Zn2PN3 [Cmc21], +2% uniaxial strain along [100], other dimensions held
functional: PBEsol
remark: without LO-TO splitting
maximum zone-center phonon frequency (no LO-TO splitting): 948 cm-1